Q: What does ωB97M-V/SMD//B3LYP-D4 give for the aqueous cleavage of the Si-O bond of Si(OH)2-O in the ring Si(OH)2O(SiH2O)4 (a cluster model of SiO2) by H3PO4 (3 further explicit waters, etchant at 1 mol/L, associative path) (remark: this method missed its lab check)?
A: The Eel(reactant complex) − Eel(separated reactants) is -60.4 kJ/mol, the electronic energy of transition state 1 (silicon–oxygen bond formation) referenced to the infinitely separated reactants is -24.9 kJ/mol, the first-intermediate (adduct) electronic energy relative to the free reactants is -30.7 kJ/mol, the electronic energy of TS2 (H transfer) relative to the separated reactants is -8.1 kJ/mol, the ΔE_elec of INT2 (adduct) vs. separated reactants is -18.7 kJ/mol and the relative electronic energy of TS3 (Si-O scission, separated reactants set to zero) is -17.0 kJ/mol.

Q: What does ωB97M-V/SMD//B3LYP-D4 give for the reaction of SiF₃-NH₂ (SiN cluster model) with liquid water to break the Si-N bond (extra explicit H2O: 3, medium: pure water, mechanism: associative) (remark: this method missed its lab check)?
A: The Eel(reactant complex) − Eel(separated reactants) is -19.5 kJ/mol, the first-intermediate (adduct) electronic energy relative to the free reactants is -45.8 kJ/mol, the electronic energy of TS2 (H transfer) relative to the separated reactants is -31.7 kJ/mol, the ΔE_elec of INT2 (adduct) vs. separated reactants is -48.2 kJ/mol, the ΔE‡ of TS3 for 2 H transfers, measured from the separated reactants is -42.5 kJ/mol and the electronic energy of the adduct (third intermediate) referenced to the infinitely separated reactants is -105.3 kJ/mol.

Task: estimate the ωB97M-V/SMD//B3LYP-D4 result for the aqueous cleavage of the Si-O bond of Si(OH)2-O in the ring Si(OH)2O(SiH2O)3 (a cluster model of SiO2) by HF with H3O⁺ (3 additional explicit water molecules, 1 M preassociated etchant, associative pathway) (remark: this method missed its lab check).
Answer: Eel(reactant complex) − Eel(separated reactants) -41.4 kJ/mol, ΔE_elec of TS1 (Si–F formation, 3 H transfers) vs. separated reactants -17.4 kJ/mol, ΔE_elec of the intermediate (adduct) vs. separated reactants -60.1 kJ/mol, relative electronic energy of TS2 (Si–O scission with 2 H transfers, separated reactants = 0) -15.0 kJ/mol and ΔE_elec of the product complex vs. separated reactants -61.0 kJ/mol

Q: What does ωB97M-V/SMD//B3LYP-D4 give for the splitting in aqueous solution, by the F⁻ anion with the NH₄⁺ cation, of the Si–N bond in the Si(OH)₃-NHSiH₃ cluster used to model silicon nitride (3 additional explicit water molecules, 1 M preassociated etchant, associative pathway) (remark: this method missed its lab check)?
A: The Eel(reactant complex) − Eel(separated reactants) is -59.8 kJ/mol, the electronic energy of transition state 1 (silicon–fluorine bond formation) referenced to the infinitely separated reactants is -38.3 kJ/mol, the first-intermediate (adduct) electronic energy relative to the free reactants is -51.9 kJ/mol, the electronic energy of TS2 (H transfer) relative to the separated reactants is -25.6 kJ/mol, the ΔE_elec of INT2 (adduct) vs. separated reactants is -55.1 kJ/mol and the electronic energy of TS3 (Si–N bond cleavage and H transfer) relative to separated reactants is -36.6 kJ/mol.

Task: estimate the ωB97M-V/SMD//B3LYP-D4 result for Ga silicate Si-O scission by F⁻(aq) (cluster model Si(OH)₃-OGa(OH)₂(H₂O)) (extra explicit waters: 3, etchant: 1 M, mechanism: associative) (remark: this method missed its lab check; includes the metal's uptake of water; the metal may hold too few waters; forms with a further bridge, which can be much lower, were left out).
Answer: Eel(reactant complex) − Eel(separated reactants) -98.9 kJ/mol, electronic energy of transition state 1 (silicon–fluorine bond formation) referenced to the infinitely separated reactants -24.1 kJ/mol, ΔE_elec of the intermediate (adduct) vs. separated reactants -91.1 kJ/mol, electronic energy of TS2 (Si-O bond cleavage) relative to the separated reactants -76.4 kJ/mol and ΔE_elec of the product complex vs. separated reactants -89.6 kJ/mol

Task: estimate the ωB97M-V/SMD//B3LYP-D4 result for hydrolytic cleavage of the silicon–oxygen bond of the SiO₂ model compound Si(OSiH₃)₂F-OSiH₃ by H2O in an aqueous medium (extra explicit H2O: 3, medium: pure water, mechanism: associative) (remark: this method missed its lab check).
Answer: Eel(reactant complex) − Eel(separated reactants) -31.7 kJ/mol, electronic energy of transition state 1 (silicon–oxygen bond formation) referenced to the infinitely separated reactants -10.7 kJ/mol, first-intermediate (adduct) electronic energy relative to the free reactants -24.1 kJ/mol, electronic energy of the second saddle point (2 H transferred) relative to the separated-reactant asymptote 5.7 kJ/mol, ΔE_elec of INT2 (adduct) vs. separated reactants -11.4 kJ/mol and ΔEel of the H-transfer transition state TS3 vs. separated reactants -3.2 kJ/mol

Task: estimate the ωB97M-V/SMD//B3LYP-D4 result for the rupture of the Si–N linkage upon HF₂⁻ attack on Si(NH₂)F₂–NH₂ (a molecular model of silicon nitride) in aqueous media (extra explicit waters: 3, etchant: 1 M, mechanism: associative) (remark: this method missed its lab check).
Answer: Eel(reactant complex) − Eel(separated reactants) -29.2 kJ/mol, electronic energy of transition state 1 (silicon–fluorine bond formation) referenced to the infinitely separated reactants -19.6 kJ/mol, first-intermediate (adduct) electronic energy relative to the free reactants -72.4 kJ/mol, electronic energy of the second saddle point (2 H transferred) relative to the separated-reactant asymptote -48.8 kJ/mol, ΔE_elec of INT2 (adduct) vs. separated reactants -111.8 kJ/mol and electronic energy of the third transition state (formation of the Si–F bond) with respect to the isolated reactants -74.1 kJ/mol

Task: estimate the ωB97M-V/SMD//B3LYP-D4 result for the breaking of the silicon-silicon bond in Si(OH)₃-SiH₃ (a molecular model of silicon) by the HF₂⁻ ion in water (extra explicit waters: 6, etchant: 1 M, mechanism: associative) (remark: this method missed its lab check).
Answer: Eel(reactant complex) − Eel(separated reactants) -40.3 kJ/mol, electronic energy of transition state 1 (silicon–fluorine bond formation) referenced to the infinitely separated reactants -4.5 kJ/mol, ΔE_elec of the intermediate (adduct) vs. separated reactants -32.8 kJ/mol, electronic energy of the second transition state relative to the separated reactants (Si-Si breaks and 2 H transfers) 7.3 kJ/mol and ΔE_elec of the product complex vs. separated reactants -159.4 kJ/mol

Task: estimate the ωB97M-V/SMD//B3LYP-D4 result for Si-O bond breaking by H₃PO₄(aq) plus H₃O⁺(aq) in SiO₂ modeled as a Si(OH)₃-OSiH₃ cluster (3 additional explicit water molecules, 1 M preassociated etchant, associative pathway) (remark: this method missed its lab check).
Answer: Eel(reactant complex) − Eel(separated reactants) -52.0 kJ/mol, ΔE_elec of TS1 (Si–O formation, 2 H transfers) vs. separated reactants -3.8 kJ/mol, first-intermediate (adduct) electronic energy relative to the free reactants -25.5 kJ/mol, electronic energy of TS2 (H transfer) relative to the separated reactants -2.1 kJ/mol, ΔE_elec of INT2 (adduct) vs. separated reactants -9.1 kJ/mol and electronic energy of TS3 (Si–O bond cleavage and H transfer) relative to separated reactants 8.0 kJ/mol

Q: What does ωB97M-V/SMD//B3LYP-D4 give for the aqueous cleavage of the Si-C bond of SiF3-CH3 (a cluster model of a low-k organosilicate) by HF2⁻ (3 further explicit waters, etchant at 1 mol/L, associative path) (remark: this method missed its lab check)?
A: The Eel(reactant complex) − Eel(separated reactants) is -19.2 kJ/mol, the electronic energy of transition state 1 (silicon–fluorine bond formation) referenced to the infinitely separated reactants is -25.3 kJ/mol, the first-intermediate (adduct) electronic energy relative to the free reactants is -56.9 kJ/mol, the electronic energy of the second transition state relative to the separated reactants (Si-F forms and H transfer) is -31.3 kJ/mol, the ΔE_elec of INT2 (adduct) vs. separated reactants is -43.9 kJ/mol and the electronic energy of the third transition state relative to the separated reactants (Si-C breaks and 2 H transfers) is 45.4 kJ/mol.

Q: What does ωB97M-V/SMD//B3LYP-D4 give for the aqueous cleavage of the B-N bond of B(OH)2-NHB(NH2)2 (a cluster model of boron nitride) by OH⁻ (extra explicit waters: 3, etchant: 1 M, mechanism: associative) (remark: this method missed its lab check)?
A: The Eel(reactant complex) − Eel(separated reactants) is -57.3 kJ/mol, the electronic energy of the first saddle point (B–O bond making with H transfer) relative to the separated-reactant asymptote is -9.6 kJ/mol, the first-intermediate (adduct) electronic energy relative to the free reactants is -63.4 kJ/mol, the electronic energy of TS2 (H transfer) relative to the separated reactants is -29.9 kJ/mol, the ΔE_elec of INT2 (adduct) vs. separated reactants is -47.3 kJ/mol and the relative electronic energy of TS3 (B-N scission, separated reactants set to zero) is -38.9 kJ/mol.

Q: What does ωB97M-V/SMD//B3LYP-D4 give for Si–Ge oxidation by H₂O₂(aq) in SiGe modeled as the SiH₂(OH)-Ge(SiH₃)₃ cluster (extra explicit H2O: 3, etchant: 1 mol/L, reaction type: multistep oxidation) (remark: this method missed its lab check)?
A: The Eel(reactant complex) − Eel(separated reactants) is -39.5 kJ/mol, the electronic energy of the first saddle point (Si–O bond making with H transfer) relative to the separated-reactant asymptote is 7.7 kJ/mol, the first-intermediate (adduct) electronic energy relative to the free reactants is 6.9 kJ/mol, the electronic energy of the second saddle point (2 H transferred) relative to the separated-reactant asymptote is 10.1 kJ/mol, the ΔE_elec of INT2 (adduct) vs. separated reactants is -24.2 kJ/mol and the electronic energy of the third transition state relative to the separated reactants (Ge-O forms, Si-Ge breaks, O-O breaks and 2 H transfers) is 36.3 kJ/mol.

Q: What does ωB97M-V/SMD//B3LYP-D4 give for the Si-Si oxidation step for Si in HCl/H₂O₂/H2O solution (cluster model: Si(SiH₃)(OH)₂-SiH₃) (stepwise oxidation by 1 molar preassociated etchant with 3 added explicit waters) (remark: this method missed its lab check)?
A: The Eel(reactant complex) − Eel(separated reactants) is -48.0 kJ/mol, the electronic energy of the first saddle point (Si–O bond making with H transfer) relative to the separated-reactant asymptote is 9.3 kJ/mol, the ΔE_elec of the intermediate (adduct) vs. separated reactants is 4.4 kJ/mol, the electronic energy of the second transition state relative to the separated reactants (Si-O forms, Si-Si breaks, O-O breaks and H transfer) is 35.0 kJ/mol and the ΔE_elec of the product complex vs. separated reactants is -605.2 kJ/mol.

Q: What does ωB97M-V/SMD//B3LYP-D4 give for the aqueous-phase reaction in which peroxyacetic acid oxidizes the Ge-Ge bond of the germanium model cluster GeHF₂-GeH₃ (extra explicit H2O: 3, etchant: 1 mol/L, reaction type: multistep oxidation) (remark: this method missed its lab check)?
A: The Eel(reactant complex) − Eel(separated reactants) is -33.4 kJ/mol, the electronic energy of the first saddle point (Ge–O bond making with H transfer) relative to the separated-reactant asymptote is -12.5 kJ/mol, the ΔE_elec of the intermediate (adduct) vs. separated reactants is -13.4 kJ/mol, the electronic energy of the second transition state relative to the separated reactants (2 Ge-O bonds form, Ge-Ge breaks and O-O breaks) is 56.0 kJ/mol and the ΔE_elec of the product complex vs. separated reactants is -425.3 kJ/mol.

Task: estimate the ωB97M-V/SMD//B3LYP-D4 result for the aqueous cleavage of the Si-O bond of Si(OH)2F-OSi(OH)3 (a cluster model of SiO2) by water (helped by H2SO4) (3 further explicit waters, etchant at 1 mol/L, its parts already together, associative path) (remark: this method missed its lab check).
Answer: Eel(reactant complex) − Eel(separated reactants) -69.1 kJ/mol, electronic energy of transition state 1 (silicon–oxygen bond formation) referenced to the infinitely separated reactants -25.3 kJ/mol, first-intermediate (adduct) electronic energy relative to the free reactants -39.8 kJ/mol, electronic energy of TS2 (H transfer) relative to the separated reactants -10.6 kJ/mol, ΔE_elec of INT2 (adduct) vs. separated reactants -33.5 kJ/mol and ΔEel of the H-transfer transition state TS3 vs. separated reactants -11.1 kJ/mol

Q: What does ωB97M-V/SMD//B3LYP-D4 give for the aqueous cleavage of the B-O bond of BF2-OSi(OH)3 (a cluster model of borosilicate glass) by water (3 further explicit waters, in pure water, associative path) (remark: this method missed its lab check)?
A: The Eel(reactant complex) − Eel(separated reactants) is -42.3 kJ/mol, the first-intermediate (adduct) electronic energy relative to the free reactants is -101.5 kJ/mol, the electronic energy of the second saddle point (3 H transferred) relative to the separated-reactant asymptote is -64.2 kJ/mol, the ΔE_elec of INT2 (adduct) vs. separated reactants is -68.4 kJ/mol, the relative electronic energy of TS3 (B-O scission, separated reactants set to zero) is -50.9 kJ/mol and the ΔE_elec of the product complex vs. separated reactants is -86.8 kJ/mol.

Task: estimate the ωB97M-V/SMD//B3LYP-D4 result for the aqueous cleavage of the B-O bond of B(OH)2-OSi(OH)3 (a cluster model of borosilicate glass) by HF with HCl (3 additional explicit water molecules, 1 M preassociated etchant, associative pathway) (remark: this method missed its lab check).
Answer: Eel(reactant complex) − Eel(separated reactants) -53.7 kJ/mol, electronic energy of the first saddle point (B–F bond making with H transfer) relative to the separated-reactant asymptote -28.1 kJ/mol, first-intermediate (adduct) electronic energy relative to the free reactants -51.1 kJ/mol, electronic energy of TS2 (H transfer) relative to the separated reactants -49.4 kJ/mol, ΔE_elec of INT2 (adduct) vs. separated reactants -58.2 kJ/mol and relative electronic energy of TS3 (B-O scission, separated reactants set to zero) -51.8 kJ/mol

Q: What does ωB97M-V/SMD//B3LYP-D4 give for the aqueous cleavage of the Hf-O bond of HfF3-OSi(OH)3 (a cluster model of a silicate of Hf) by F⁻ (3 further explicit waters, etchant at 1 mol/L, a path on which the metal first binds the new group) (remark: this method missed its lab check; includes the metal's uptake of water; the metal may hold too few waters; forms with a further bridge, which can be much lower, were left out)?
A: The Eel(reactant complex) − Eel(separated reactants) is -184.8 kJ/mol, the electronic energy of transition state 1 (hafnium–fluorine bond formation) referenced to the infinitely separated reactants is -154.4 kJ/mol, the electronic energy of the first intermediate (bond intact, new non-water ligand on the metal) relative to the separated reactants is -209.9 kJ/mol, the electronic energy of the second saddle point (2 H transferred) relative to the separated-reactant asymptote is -159.3 kJ/mol, the Eel(INT2) − Eel(separated reactants) with the bond intact and a new non-H2O ligand on the metal is -175.7 kJ/mol and the ΔE_elec of the product complex vs. separated reactants is -183.5 kJ/mol.

Task: estimate the ωB97M-V/SMD//B3LYP-D4 result for Si–Si scission in SiH(SiH₃)₂-SiH₃ (Si cluster model) by HO₂⁻ in water without O–O scission (extra explicit waters: 3, etchant: 1 M, mechanism: associative) (remark: this method missed its lab check).
Answer: Eel(reactant complex) − Eel(separated reactants) -33.9 kJ/mol, electronic energy of transition state 1 (silicon–oxygen bond formation) referenced to the infinitely separated reactants -26.4 kJ/mol, ΔE_elec of the intermediate (adduct) vs. separated reactants -34.0 kJ/mol, electronic energy of the second transition state relative to the separated reactants (Si-Si breaks and H transfer) 27.1 kJ/mol and ΔE_elec of the product complex vs. separated reactants -81.1 kJ/mol

Task: estimate the ωB97M-V/SMD//B3LYP-D4 result for splitting of Si(CH₃)₃–OH (a cluster mimicking low-k organosilica) at the Si–O bond by HF₂⁻ under aqueous conditions (direct mechanism with no adduct intermediate, 3 additional explicit waters, etchant concentration 1 mol/L) (remark: this method missed its lab check).
Answer: Eel(reactant complex) − Eel(separated reactants) -34.1 kJ/mol, electronic energy of the transition state relative to the separated reactants (Si-F forms, Si-O breaks and H transfer) 25.4 kJ/mol and ΔE_elec of the product complex vs. separated reactants -39.7 kJ/mol

Q: What does ωB97M-V/SMD//B3LYP-D4 give for the oxidative attack of H₂O₂ on the Si–Si bond of SiH(SiH₃)(OH)–SiH₃ (a cluster representing silicon) in water (3 additional explicit water molecules, 1 M etchant, single-step oxidation) (remark: this method missed its lab check)?
A: The Eel(reactant complex) − Eel(separated reactants) is -35.7 kJ/mol, the electronic energy of the transition state relative to the separated reactants (2 Si-O bonds form, Si-Si breaks, O-O breaks and 2 H transfers) is 53.4 kJ/mol and the ΔE_elec of the product complex vs. separated reactants is -571.4 kJ/mol.

Task: estimate the ωB97M-V/SMD//B3LYP-D4 result for the aqueous oxidation of the Si-H bond of Si(OSiH3)2(SiH3)-H (a cluster model of silicon's native oxide) by H2O2 (extra explicit H2O: 3, etchant: 1 mol/L, reaction type: multistep oxidation) (remark: this method missed its lab check).
Answer: Eel(reactant complex) − Eel(separated reactants) -26.6 kJ/mol, electronic energy of the first saddle point (Si–O bond making with H transfer) relative to the separated-reactant asymptote 8.0 kJ/mol, ΔE_elec of the intermediate (adduct) vs. separated reactants 6.6 kJ/mol, electronic energy of the second transition state relative to the separated reactants (H-O forms, Si-H breaks, O-O breaks and H transfer) 62.6 kJ/mol and ΔE_elec of the product complex vs. separated reactants -496.5 kJ/mol

Q: What does ωB97M-V/SMD//B3LYP-D4 give for the hydrolysis of the Si-Si bond in SiH₂(OH)-SiF₃ (a cluster model of silicon) in aqueous solution (extra explicit H2O: 3, medium: pure water, mechanism: associative) (remark: this method missed its lab check)?
A: The Eel(reactant complex) − Eel(separated reactants) is -38.8 kJ/mol, the first-intermediate (adduct) electronic energy relative to the free reactants is -26.2 kJ/mol, the electronic energy of TS2 (H transfer) relative to the separated reactants is -0.4 kJ/mol, the ΔE_elec of INT2 (adduct) vs. separated reactants is -0.4 kJ/mol, the electronic energy of the third transition state relative to the separated reactants (Si-Si breaks) is 2.5 kJ/mol and the electronic energy of the third intermediate relative to the separated reactants (with the bond broken and a new group on the center) is -31.8 kJ/mol.

Task: estimate the ωB97M-V/SMD//B3LYP-D4 result for hydrolytic cleavage of the gallium–nitrogen bond of the GaN model compound Ga(OH)₂(H₂O)-NH₂ by H2O in an aqueous medium (hydrolysis in pure H₂O, 3 explicit waters in addition to the reactants) (remark: this method missed its lab check; includes the metal's uptake of water; the metal may hold too few waters).
Answer: Eel(reactant complex) − Eel(separated reactants) -45.3 kJ/mol, electronic barrier to Ga–N bond scission measured from the separated reactants 1.0 kJ/mol and ΔE_elec of the product complex vs. separated reactants -44.8 kJ/mol